{"compound": "inverse Heusler Fe2CoGa", "method": "r2SCAN+DMFT at 600 K with a fixed double counting", "light transmittance τv (metal film, thickness 10 nm, DMFT) [%]": 24, "Eg from paramagnetic DMFT optics [eV]": 0.0, "DMFT optical spectral weight below 0.5 eV relative to band theory [%]": 82, "DMFT absorption coefficient at 5000 nm [per μm]": 20.4, "5000 nm optical reflectivity within DMFT [%]": 78, "share of incident solar energy absorbed by a flat surface in DMFT [%]": 38.5}
{"compound": "Er2Mn2Si2C", "space_group": "C2/m, monoclinic", "method": "r2SCAN+DMFT at 600 K with a fixed double counting", "remark": "4f levels left out", "light transmittance τv (metal film, thickness 10 nm, DMFT) [%]": 28, "Eg from paramagnetic DMFT optics [eV]": 0.0, "DMFT optical spectral weight below 0.5 eV relative to band theory [%]": 91, "DMFT absorption coefficient at 5000 nm [per μm]": 20.9, "5000 nm optical reflectivity within DMFT [%]": 79, "share of incident solar energy absorbed by a flat surface in DMFT [%]": 48.3}
{"compound": "Mn4FeGe3", "space_group": "P-31m, trigonal", "method": "r2SCAN+DMFT at 600 K with a fixed double counting", "light transmittance τv (metal film, thickness 10 nm, DMFT) [%]": 28, "Eg from paramagnetic DMFT optics [eV]": 0.0, "DMFT optical spectral weight below 0.5 eV relative to band theory [%]": 90, "DMFT absorption coefficient at 5000 nm [per μm]": 22.1, "5000 nm optical reflectivity within DMFT [%]": 80, "share of incident solar energy absorbed by a flat surface in DMFT [%]": 48.3}
{"compound": "Zr3Fe4Ge4", "space_group": "Immm, orthorhombic", "method": "r2SCAN+DMFT at 600 K with a fixed double counting", "light transmittance τv (metal film, thickness 10 nm, DMFT) [%]": 27, "Eg from paramagnetic DMFT optics [eV]": 0.0, "DMFT optical spectral weight below 0.5 eV relative to band theory [%]": 103, "DMFT absorption coefficient at 5000 nm [per μm]": 21.1, "5000 nm optical reflectivity within DMFT [%]": 79, "share of incident solar energy absorbed by a flat surface in DMFT [%]": 47.4}
{"compound": "ZrMn6Ga2Sn4", "space_group": "P6/mmm, hexagonal", "method": "r2SCAN+DMFT at 600 K with a fixed double counting", "light transmittance τv (metal film, thickness 10 nm, DMFT) [%]": 21, "Eg from paramagnetic DMFT optics [eV]": 0.0, "DMFT optical spectral weight below 0.5 eV relative to band theory [%]": 66, "DMFT absorption coefficient at 5000 nm [per μm]": 20.9, "5000 nm optical reflectivity within DMFT [%]": 79, "share of incident solar energy absorbed by a flat surface in DMFT [%]": 44}
{"compound": "Mn2FeZnN", "space_group": "P4/mmm, tetragonal", "method": "r2SCAN+DMFT at 600 K with no U on the anions and a fixed double counting", "light transmittance τv (metal film, thickness 10 nm, DMFT) [%]": 29, "Eg from paramagnetic DMFT optics [eV]": 0.0, "DMFT optical spectral weight below 0.5 eV relative to band theory [%]": 69, "DMFT absorption coefficient at 5000 nm [per μm]": 22.3, "5000 nm optical reflectivity within DMFT [%]": 80, "share of incident solar energy absorbed by a flat surface in DMFT [%]": 45.2}
{"compound": "MnFeCo6", "space_group": "Amm2, orthorhombic", "method": "r2SCAN+DMFT at 600 K with a fixed double counting", "light transmittance τv (metal film, thickness 10 nm, DMFT) [%]": 20, "Eg from paramagnetic DMFT optics [eV]": 0.0, "DMFT optical spectral weight below 0.5 eV relative to band theory [%]": 61, "DMFT absorption coefficient at 5000 nm [per μm]": 39.7, "5000 nm optical reflectivity within DMFT [%]": 89, "share of incident solar energy absorbed by a flat surface in DMFT [%]": 29.1}
{"compound": "FeCo2B", "space_group": "Pnma, orthorhombic", "method": "r2SCAN+DMFT at 600 K with a fixed double counting", "light transmittance τv (metal film, thickness 10 nm, DMFT) [%]": 22, "Eg from paramagnetic DMFT optics [eV]": 0.0, "DMFT optical spectral weight below 0.5 eV relative to band theory [%]": 82, "DMFT absorption coefficient at 5000 nm [per μm]": 33.8, "5000 nm optical reflectivity within DMFT [%]": 87, "share of incident solar energy absorbed by a flat surface in DMFT [%]": 35.8}